Computed values

Compound & Symmetry & System & Theory & Surface energy [J/m²] \\
\hline
MgOs$_3$B$_4$ & Cmcm, orthorhombic & (001)-oriented surface & r2SCAN+rVV10 & 2.89 \\